Calculated properties

[HSE] a Ga vacancy near the interface of Al2O3 on Ga-terminated GaAs(001), 3.2 Å into the GaAs from interface 1, the upper cation-terminated (001) face of GaAs against Al2O3, at a site bonded to 4 As (remark: one site in one model; this method missed its lab check): isotropic As-75 hyperfine coupling of the atom with the most spin (charge state 0) = 818.4 MHz
[r2SCAN+rVV10 on rescaled r2SCAN geometries] Ru (No. 194), S bound to a monovacancy, exposed to H2S and H2 at 1 bar each, equilibrium vacancy population, compound formation suppressed (remark: not checked against measurements): log10 of the solubility in S atoms per host atom (100 °C) = -26.7, log10 of the solubility in S atoms per host atom (400 °C) = -15.3, log10 of the solubility in S atoms per host atom (800 °C) = -9.9
[binary-encounter-Bethe (BEB) theory on G0W0 levels//ωB97X-D3(BJ)] gaseous SiMe(OMe), name: methoxo(methyl)silicon (remark: not checked against measurements): electron-impact ionization rate coefficient (Maxwellian electrons, kT = 2 eV) = 4.7e-16 m³/s, electron-impact ionization rate coefficient (Maxwellian electrons, kT = 3 eV) = 3.1e-15 m³/s, electron-impact ionization rate coefficient (Maxwellian electrons, kT = 5 eV) = 1.8e-14 m³/s, electron-impact ionization rate coefficient (Maxwellian electrons, kT = 10 eV) = 8.5e-14 m³/s
[optB88-vdW//rev-vdW-DF2] reaction AlI3* → AlI2* + I* on Al-terminated θ-CuAl2(001) precovered with 3.8 (Cp) per nm², slab area 1.83 × 10⁻¹⁴ cm² per cell (remark: the same calculation in rev-vdW-DF2 missed its lab check on clean surfaces' barriers; the surface itself rearranges; the search may have missed a lower arrangement of the layer; no saddle, and the path may rise further): energy of the proposed path's top above the adsorbed reactant = 1.75 eV
[r2SCAN+rVV10] amorphous SiO2 surface carrying 4.1 × 10¹⁴ OH/cm², band of the umbrella of CH3 bonded to C (mixed with the wag of CH2 bonded to C and O; 2 modes per cell) at the reacting site after the step O-H* + SiMe3(OEt) → O-SiMe2(OEt)* + CH4, computational cell 1.5 nm² in area (remark: such values missed their lab check in r2SCAN+rVV10; one small patch, and a learned potential made the glass; the product may have lower forms): harmonic wavenumber of the band's lowest mode = 1384 cm-1, harmonic wavenumber of the band's highest mode = 1402 cm-1
[optB88-vdW//rev-vdW-DF2] SiH3N(CH3)2/C54-TiSi2(111) (Si termination, Cl precoverage 10.3 nm⁻²), slab area 1.36 × 10⁻¹⁴ cm² per cell (remark: the same calculation in rev-vdW-DF2 missed its lab check on clean surfaces; the surface itself rearranges; the layer rearranges into a lower form than its reference; it may split as it lands; the layer has a lower arrangement that the search missed; may include a further rebuilding of the surface): adsorption energy (negative if bound) = -0.62 eV
[r2SCAN+rVV10] perovskite BaTiO3 with 1 In and 1 Ta both substituting for Ti per 8 formula units, most stable configuration found, fully relaxed, monoclinic Cm, pseudocubic a ≤ b ≤ c (remark: not checked against measurements; the cell is polar, so this may be a frozen ferroelectric's response; includes local shifts around the defects): ionic polarization from formal charges = 19.6 μC/cm²
[RPBE on r2SCAN geometries] OsAl (No. 221), Ti incorporated on the Al sublattice (remark: not checked against measurements): solution energy (against bulk Ti and bulk Al) = -0.85 eV
[HSE] corundum (Al2O3), defect pair of Si incorporated on the Al sublattice and Hf incorporated on the Al sublattice, charge -1, spin 1/2, about C3 symmetry, nucleus: Hf with 6 O at 1.99 to 2.22 Å, part of the defect, 2.66 Å from the atom with the most spin (remark: this charge is never the stable one): net spin on the atom (in its Voronoi cell) = 0.044 electrons, net s spin on the atom (in its PAW sphere) = 0.001 electrons, net p spin on the atom (in its PAW sphere) = 0.001 electrons, net d spin on the atom (in its PAW sphere) = 0.038 electrons
[r2SCAN+rVV10] a single Os adatom on Cu(111) (remark: this method missed its lab check on metal adatoms): adsorption energy from the free atom (negative if bound) = -3.885 eV
[HSE06-D3//r2SCAN+rVV10] SiH(NMe2)3 adsorbed on bare hexagonal La2O3(0001), molecular adsorbate, areal density 0.83 nm⁻² (remark: not checked against measurements): adsorption energy (negative if bound) = -1.80 eV
[r2SCAN+rVV10] TiSi2O6 in the amorphous state, one CH4 molecule, lowest-energy interstitial site of one cell, centre 3.2 Å from the nearest pristine host atom, shortest contact with the host H···O 2.72 Å (remark: not checked against measurements; a learned potential made the glass): solution energy (from the free gas, negative if bound) = -0.39 eV, zero-point correction to the solution energy = 0.04 eV
[HISS] 3C-SiC (No. 216), Cu incorporated on the Si sublattice, total spin moment of 2 μB in the +1 charge state and 3 μB in the 0 charge state (remark: the spin is unsure; such values missed their lab check): emission width at 0 K (electron capture at charge +1) = 0.32 eV
[HSE] tetragonal P42/nmc HfO2 with Y and V substituting 9.38% and 9.38% of the cations, respectively, σ = 0, single SQS configuration, Hf26Y3V3O64 (remark: not checked against measurements; the tetragonal cell is distorted, and is tetragonal only on average): calculated band gap (counting any defect levels) = 3.87 eV
[HISS] c-Si, defect pair of the O interstitial and the F interstitial, spin-polarized, total moment 1 μB at charge state 0 and 0 μB at charge state -1, not the lowest-energy structure but a metastable one at charge state -1 (remark: one charge is never the lowest (negative U); one charge would lose its carrier to a band; such values missed their lab check): relaxation energy (charge 0, from the geometry of charge -1) = 0.19 eV, Huang Rhys factor (charge 0, from the geometry of charge -1) = 7.8, effective phonon energy (charge 0, along the 0/-1 configuration coordinate) = 25 meV, relaxation energy (charge -1, from the geometry of charge 0) = 0.14 eV, Huang Rhys factor (charge -1, from the geometry of charge 0) = 5.6, effective phonon energy (charge -1, along the 0/-1 configuration coordinate) = 25 meV
[r2SCAN+rVV10] amorphous GeSe, reaction Ge-Ge + H2S → Ge-SH + H-Ge of one molecule with one Ge-Ge bond, at one 2.59 Å bond picked for a low transition state, with the attacked Ge bonded to 3 Se and 1 Ge, and the leaving Ge to 2 Se and 2 Ge at angles of 95°, 100° and 168° to the bond (remark: barely checked against measurements; a learned potential made the glass; other bonds change too; probably about 0.2 eV too low, to judge by coupled cluster on molecules; a higher saddle may lie on the way): transition-state energy (relative to the free gas and the empty glass) = 1.13 eV, activation barrier (from the molecule's lowest state beside the bond) = 1.04 eV
[HSE] YAG (Y3Al5O12), Pb incorporated on the Y sublattice (remark: a charge may not be stable; this method missed its lab check on levels): zero phonon line (electron capture at charge 0) = 3.61 eV, relaxation energy (electron capture at charge 0) = 1.11 eV, mean phonon energy (electron capture at charge 0) = 70 meV, lower bound on the Huang Rhys factor (electron capture at charge 0) = 15.8, classical barrier to nonradiative capture (electron capture at charge 0) = 1.41 eV, emission peak if radiative (electron capture at charge 0) = 2.50 eV
[rev-vdW-DF2] an adlayer of SiCl on Si/Ti-terminated Ti5Si3(0001), 1.44 nm² cell (remark: not checked against measurements; at best metastable in rev-vdW-DF2; the program warned about an electronic state): mean formation energy per adsorbate (5.6 per nm², against SiH4(g), HCl(g) and H2(g)) = -1.59 eV
[r²SCAN] amorphous InGaZnO4 with a low mass density of 5.24 g cm⁻³, Zn atom (bonded to 4 O; 2.16 Å from the defect) at an O vacancy with one H 4.2 Å away (charge -1; as H on metal; the missing O was bonded to 2 In and 1 Zn; the metals nearest to the vacant site are In at 1.6 Å, In at 1.8 Å, Zn at 2.2 Å, Zn at 2.6 Å and In at 3.4 Å) (remark: such values missed their lab check; a learned potential made the glass; metals trap two of the electrons, and in HSE06 such forms are almost never as stable as charge +1; the sign means little, as η is near 1): quadrupole coupling C_Q of ⁶⁷Zn = -19.6 MHz, field-gradient asymmetry η = 0.97
[r2SCAN+rVV10] one O2 molecule on free-standing monolayer h-BN with a ten-atom hole (two fused rings) whose 8 rim atoms each carry one H, the relaxed defect's two sides differ, and one is called the upper, chemisorbed (remark: bonds of the sheet break open; the molecule pulls one of the sheet's atoms from its place; one such state, which may not be the lowest): height of its centre of mass above the sheet's mid-plane = 1.19 Å, lateral distance of its centre of mass from the defect's centre = 1.58 Å, acute angle between the molecule's axis and the sheet's normal = 59 degrees, Bader charge of the molecule = -1.46 e, shortest distance from the molecule's O to the sheet's B = 1.40 Å, shortest distance from the molecule's O to the sheet's H = 0.98 Å
[r2SCAN+rVV10] bare monoclinic HfO2(001), F atom (bonded to Si, and to Hf of the surface; F-Si 1.69 Å, F-surface Hf 2.34 Å; one of 2 alike) of intact adsorbed SiF4, coverage 0.95 per nm² (remark: the surface is metastable, as it has a lower form; at best metastable, as a reacted form is lower; a bond of the surface opens): height above the adsorbate-free surface's top heavy atom = 0.9 Å
[RPBE//rev-vdW-DF2] HCOOH* → HCOO* + H* on Rh(111) precovered with 9.9 F/nm², slab area 1.01 × 10⁻¹⁴ cm² per cell (remark: the barrier may be too high, as the path starts above the reactants' lowest state; the clean surface's value is doubtful): energy of the transition state less that on the clean surface, both relative to the gas = 0.97 eV
[RPBE on rescaled r2SCAN geometries] V2N (No. 162), one O atom captured by the V monovacancy, 5 V and 2 N around the O atom, energy to form the vacancy counted, O2 gas as the O source, removed V placed in a pure V reservoir (remark: not checked against measurements): solution energy (without zero-point energy) = -0.23 eV, solution energy (with zero-point energy from r2SCAN) = -0.18 eV
[r²SCAN] C-substituted InSb (F-43m, 3.12% C occupancy on the Sb site, 4.5×10²⁰ cm⁻³), periodic doping, neutral charge state, lattice vectors held at pristine r2SCAN+rVV10 values, SOC off (remark: the same calculation in HSE06 missed its lab check): optical effective mass of the holes = 0.389 m_e, unscreened plasma energy = 1.26 eV